DFT (r2SCAN) predicts that an O atom (bonded to 2 Ga and 1 Zn; 2.61 Å from the defect) at interstitial H (charge -1; as H on metal; nearest metals Zn at 1.8 Å, Zn at 2.0 Å, Ga at 2.0 Å, Ga at 2.8 Å and Zn at 3.1 Å) in amorphous InGaZnO4 (cooled at 3 K/ps) (remark: such values missed their lab check; a learned potential made the glass; usually not the lowest form at this charge) has a nuclear quadrupole coupling constant C_Q of ¹⁷O of -5.66 MHz and a quadrupolar asymmetry of 0.88.